Computed values

1. amorphous InGaZnO4, O atom (bonded to 1 In, 1 Ga and 2 Zn; 3.63 Å from the defect) at an O vacancy (charge 0; the missing O was bonded to 1 In, 1 Ga and 1 Zn; nearest metals Ga at 1.7 Å, Zn at 1.8 Å, In at 2.4 Å, Zn at 3.2 Å and In at 3.4 Å): LAK on r²SCAN geometries (remark: such values missed their lab check; a learned potential made the glass) ¹⁷O quadrupolar coupling constant C_Q -2.62 MHz
2. adsorbed Cu monomer on fully Cl-capped Si(111) (one Cl per topmost Si): transition-state theory on PBEsol with r²SCAN+rVV10's prefactor (remark: the same calculation in r2SCAN+rVV10 missed its lab check on barriers; only a scale, as the barrier is under 3 kT) k_hop per path along the easiest direction (T = 100 °C) 9.3e+10 s⁻¹, k_hop per path along the easiest direction (T = 250 °C) 2.2e+11 s⁻¹, k_hop per path along the easiest direction (T = 400 °C) 3.5e+11 s⁻¹
3. amorphous-phase Ga2O3, O atom (bonded to 3 Ga; 3.45 Å from the defect) at an O vacancy (charge +2; the missing O was bonded to 3 Ga; nearest metals Ga at 2.4 Å, Ga at 2.5 Å, Ga at 2.6 Å, Ga at 3.5 Å and Ga at 3.5 Å): HSE06 on r²SCAN geometries (remark: such values missed their lab check; a learned potential made the glass; includes a lasting rearrangement of the glass) ¹⁷O quadrupolar coupling constant C_Q 5.89 MHz
4. *SiH2N(C(CH3)(NCH3))(CH3) dissociation to *Me-amd + *SiH2 on the Ni termination of δ-Ni2Si(100) (unit cell with b < a < c), Me-amd: N,N'-dimethylacetamidinate: optB88-vdW//rev-vdW-DF2 (remark: not checked against measurements) surface reaction energy ΔE, each adsorbate in its own cell 0.28 eV